{"formula": "Si-site As at the junction of amorphous Ti0.50(Si,Ge)0.50 with Si0.5Ge0.5 (wide sample no. 3, plane 4, site no. 1, local environment: 2 Ge, 2 Si)", "xc": "DFT (r2SCAN)", "change in volume relative to the undoped structure [Å3]": 2.98, "residual ΔE after dopant removal [eV]": 0.00028, "magnitude of the volume change remaining once the dopant is removed [Å3]": 0.35}